the sublimation 1/2 Ga2(C5H9O2)2(C4H9)4(s) → GaC13H27O2(g) (C5H9O2 has SMILES [O-]CC1CCCO1, C4H9 has SMILES [CH2-]C(C)C) (molecular solid, space group P-1, 1 formula unit in the primitive cell, assumed isostructural with the aluminum analog) was studied in rev-vdW-DF2 (remark: this method missed its lab check on differences between like compounds), where its zero-point energy change on sublimation equals -3.3 kJ/mol.
solid Mo(dmamp)2(NtBu)2 (hypothetical molecular crystal, P-1, primitive cell containing 2 f.u., structure prototype: the W analog) was studied in rev-vdW-DF2 (remark: this method missed its lab check on differences between like compounds), where its zero-point energy change on sublimation equals -2.8 kJ/mol.
solid C4H14B2Cl6N2Si2 (SMILES C[Si](C)(Cl)[NH+]1[B-](Cl)(Cl)[NH+]([Si](C)(C)Cl)[B-]1(Cl)Cl) (molecular crystal, space group Pbca, Z = 4) was studied in rev-vdW-DF2 (remark: this method missed its lab check on differences between like compounds), where its zero-point energy change on sublimation equals -1.6 kJ/mol.